First-principles data

Lu2I3Cl3 in R32, #155 | r2SCAN+rVV10 | density 3.83 g/cm³ | energy above competing phases 51 meV/atom | cohesive energy 4.21 eV/atom
Sr3I2Cl4 in R-3m, #166 | r2SCAN+rVV10 | density 3.58 g/cm³ | energy above competing phases 38 meV/atom | cohesive energy 4.14 eV/atom
Sr2MnTcO6 in R-3 | DFT (r2SCAN) | density 6.06 g/cm³ | energy above competing phases 22 meV/atom | cohesive energy 5.52 eV/atom | states at Fermi level 0.15 per eV per atom
AgVF7 in C2/c, #15 | DFT (r2SCAN) | density 3.32 g/cm³ | energy above competing phases 107 meV/atom | cohesive energy 3.81 eV/atom
CrMnCo4Si2 in P4/mmm, #123 | DFT (PBE) | density 7.41 g/cm³ | energy above competing phases 14 meV/atom | cohesive energy 5.02 eV/atom | states at Fermi level 0.39 per eV per atom
BiCrS3 in Cmcm | DFT (PBE) | density 5.92 g/cm³ | energy above competing phases 42 meV/atom | cohesive energy 3.67 eV/atom
CoMnF6 in C2, #5 | r2SCAN+U | density 3.88 g/cm³
Na2SiO3 in Cmc2_1, #36 | DFT (r2SCAN) | density 2.65 g/cm³ | cohesive energy 5.11 eV/atom; vs measured: density = 2.61 g/cm³ (orthorhombic, 293 K)
W5Pd4Si4 in I4/m, #87 | DFT (PBE) | density 12.51 g/cm³ | cohesive energy 5.98 eV/atom | states at Fermi level 0.53 per eV per atom
KAlTiO4 in I-4 | DFT (r2SCAN) | density 2.42 g/cm³ | cohesive energy 5.95 eV/atom
ScNp2O6 in Immm, #71 | DFT (r2SCAN) | density 9.31 g/cm³ | energy above competing phases 41 meV/atom | cohesive energy 6.86 eV/atom
Os6GaB3 in P-6m2, #187 | DFT (r2SCAN) | density 17.45 g/cm³ | energy above competing phases 54 meV/atom | cohesive energy 7.16 eV/atom | states at Fermi level 0.26 per eV per atom